According to r²SCAN+rVV10, Bi3InSn2Se8 in C2/m has a me* along b of 0.093 mₑ, an a-axis electron effective mass of 0.16 mₑ and a conduction-band effective mass normal to the (001) plane of 15 mₑ.
At the r²SCAN+rVV10 level, ZrGeTeSe3 in Cmc2_1 shows an a-axis electron effective mass of 0.33 mₑ, an electron effective mass along c of 0.44 mₑ and a me* along b of 0.54 mₑ.
At the r²SCAN+rVV10 level, NpO2I in P2_1/m shows an a-axis electron effective mass of 2.6 mₑ and a me* along b of 5.2 mₑ.
According to r²SCAN+rVV10, Rb3CaSn2Cl9 in P-3m1 has an in-plane (ab) electron effective mass of 0.59 mₑ and an electron effective mass along c of 1.2 mₑ.
According to r²SCAN+rVV10, C15H13FN2O3 in P-1 has an effective mass of electrons at an angle of 9° to the crystallographic b axis of 13 mₑ and a me* at 9° from the (100) plane normal of 17 mₑ.
At the r²SCAN level, Ba2H3I in P-3m1 shows an in-plane (ab) electron effective mass of 0.50 mₑ and an electron effective mass along c of 0.49 mₑ.
At the r²SCAN level, RbLiHfS3 in Cmcm shows an electron effective mass along c of 0.32 mₑ and an a-axis electron effective mass of 0.49 mₑ.
According to r²SCAN+rVV10, MoTeS in R3m has an in-plane (ab) electron effective mass of 0.67 mₑ and an electron effective mass along c of 0.56 mₑ.
According to r²SCAN+U, Sr3Cr2O8 in C2 has an electron effective mass at 2° from the a axis of 4.6 mₑ, an effective electron mass at 2° to the ab-plane normal of 10 mₑ and a me* along b of 11 mₑ.
At the r²SCAN level, FrZn4P3 in P4/mmm shows an in-plane (ab) electron effective mass of 0.17 mₑ and an electron effective mass along c of 46 mₑ.
According to r²SCAN, Ba3Ac2PuN6 in C2/m has a me* at 15° from [10−1] of 0.50 mₑ, a me* at 14° from [101] of 0.89 mₑ and a me* along b of 1.1 mₑ.
According to r²SCAN+rVV10, Sm2Te2S in Cmcm has an a-axis electron effective mass of 0.35 mₑ, a me* along b of 0.47 mₑ and an electron effective mass along c of 0.66 mₑ.
At the r²SCAN+rVV10 level, Cs2Ce2PaSe6 in C2/m shows an a-axis electron effective mass of 20 mₑ and a me* along b of 22 mₑ.
According to r²SCAN+U, FeInF6 in P-31c has an in-plane (ab) electron effective mass of 42 mₑ.
According to r²SCAN+rVV10, RbK2AlAs2 in Ibam has an a-axis electron effective mass of 0.17 mₑ, an electron effective mass along c of 0.22 mₑ and a me* along b of 0.23 mₑ.
According to r²SCAN, Ca2Mg(CO3)3 in P31c has an in-plane (ab) electron effective mass of 1.7 mₑ and an electron effective mass along c of 8.9 mₑ.